DFT results

According to r2SCAN meta-GGA, an As dangling bond (backed by two Ga and one Al) with added OH near the interface of Al2O3 on As-terminated GaAs(001) (1.0 Å into the GaAs from interface 2, the lower As-terminated (001) face of GaAs against Al2O3) (remark: one site in one model; the site was built around H, so may be tight; a lower structure may be missing; the passivant also bonds to other atoms; not checked against measurements) has a binding energy of OH (positive for bound) referenced to the free OH radical, EF at the valence-band maximum of GaAs of 2.85 eV, an E_bind (gas-phase OH radical reference, >0 = bound), EF at midgap of GaAs of 3.28 eV and a ΔEb (positive if bound) relative to a free OH radical for EF = E_CBM(GaAs) of 3.57 eV.